According to r²SCAN, Al at the fcc Cu Σ13 (431)[-111] symmetric tilt boundary (one solute per 0.98 nm² of boundary area) (remark: not checked against measurements) has a free-surface segregation energy from a substitutional site in bulk Cu (negative if bound) (solute at its most stable site on either fracture surface) of -0.15 eV.